| compound | space group | system | experiment | theory | remark | result |
|---|---|---|---|---|---|---|
| monoclinic Sb2S3 | P2_1/c | free-standing 2D crystal, 1 layer | - | r²SCAN+D3(BJ) | - | E_vac − E_VBM 5.74 eV |
| TiV5Sb2 | P-4m2 | Si substituting for Sb, 1 in 8 | - | PET-OMat-S (machine-learned potential) | - | energy of substitution -0.77 eV |
| monoclinic In2MnZr2Se6 | C2/m | - | - | SevenNet-0 (machine-learned potential) | - | lowest optical phonon frequency at Γ (imaginary shown as negative) 11.93 cm^-1 |
| hexagonal Mn5FeGe3 | P6_3/mcm | Mn-site Cu (11-fold site), 1 in 20 | - | r²SCAN | - | electronic DOS in a window of about ±0.4 eV centered on the Fermi energy 0.562 states/eV per atom; spin polarization near EF -41.46 %; net spin magnetization integrated over the cell 72.21 μ_B; largest atomic spin magnetic moment 3.578 μ_B |
| orthorhombic HfTa2SiGe | Pmc2_1 | - | - | SCAN+rVV10 | - | enthalpy of formation -0.57 eV/atom |
| monoclinic Mg5Ag6Al | C2/m | neutral Mg-site vacancy (site 1 of 3), 24-atom cell | - | r²SCAN | doubtful: the result may have an error that comes from the set-up or the analysis | mean outward NN displacement Δr around the defect -0.086 Å |
| MoSSe | - | free-standing 2D crystal | - | HSE | - | calculated maximum gap around the Fermi energy 2.123 eV; calculated E_LUMO − E_HOMO 2.123 eV |
| rhombohedral LaFe2Si(11-20) surface | R-3m | 4.0 Å film | - | GGA-PBEsol | - | specific surface energy 1.80 J/m² |
| B1 GaN(110) surface | - | 13.4 Å film | bulk GaN (2H, P63mc): band gap 3.5 eV (2 K, gap at Gamma) | WC | - | calculated band-gap energy 0.00 eV |
| tetragonal MgLa9Sn2 | P4/mmm | neutral Sn-site vacancy, 24-atom cell | - | HSE | doubtful: the average over energy may be far from the value at the Fermi level itself, and can even change the other way | electronic DOS in a window of about ±0.4 eV centered on the Fermi energy 1.152 states/eV per atom |
| orthorhombic RuAl6 | Cmcm | Ru-site Co, 1 in 4 | - | LDA | doubtful: it includes the strain energy of another functional's geometry | energy of substitution 0.78 eV |
| cubic ScTaFe4 | F-43m | - | - | PBEsol+DMFT | - | maximum PM-phase persistent d-shell moment 0.880 μ_B; largest instantaneous d-electron local moment 2.009 μ_B |
| tetragonal Mg6ZnGa | I4/mmm | Ga-site Li, 1 in 5 | - | rVV10 | - | electronic DOS in a window of about ±0.4 eV centered on the Fermi energy 0.376 states/eV per atom |
| monoclinic Pb4SSeTe2 | Cm | - | - | GGA-PBEsol | - | lowest optical phonon frequency at Γ (imaginary shown as negative) 26.55 cm^-1 |
| tetragonal Rb2CuAuCl6 | I4/mmm | neutral antisite Cl on the Au sublattice, 40-atom cell | - | ωB97X | doubtful | calculated maximum gap around the Fermi energy 4.098 eV; calculated E_LUMO − E_HOMO 4.098 eV; largest atomic spin magnetic moment 0.632 μ_B |
| monoclinic Ag8Al3 | C2/m | neutral Ag-site vacancy (site 2 of 4), 33-atom cell, Al-rich | - | r²SCAN | - | formation enthalpy 0.68 eV |
| orthorhombic NiCu2Ru6 | Immm | - | - | GGA-PBEsol | - | calculated band-gap energy 0.00 eV |
| MgYCu4 | F-43m | - | - | LAK | - | electronic DOS in a window of about ±0.4 eV centered on the Fermi energy 0.428 states/eV per atom |
| orthorhombic TiWO5 | Pmm2 | - | - | HSE | doubtful: it includes the strain energy of another functional's geometry | enthalpy of formation -2.48 eV/atom |
| hexagonal Mg3N2(10-10) surface | P6_3/mmc | 12.0 Å film | - | TASK | - | electron affinity 1.38 eV |
| monoclinic HfTa2Nb2C5 | C2/m | - | - | r²SCAN | - | cell length a 10.06 Å; b-axis lattice constant 4.503 Å; lattice constant c 7.116 Å |
| cubic SrLaAuIn | F-43m | neutral antisite La on the In sublattice, 32-atom cell, from the pure elements | - | PET-OMAD-S (machine-learned potential) | - | formation enthalpy 1.42 eV |
| tetragonal NbMoO4 | I-4m2 | neutral O-site vacancy (next to 2 Mo and 1 Nb), 30-atom cell | - | r²SCAN | - | mean outward NN displacement Δr around the defect -0.010 Å; displacement d_max of the most displaced host atom 0.173 Å |
| tetragonal Y3Pd12Ag | P4/mmm | neutral Y-site vacancy (site 2 of 2), 32-atom cell, from the pure elements | - | PET-OMat-S (machine-learned potential) | - | formation enthalpy 5.03 eV |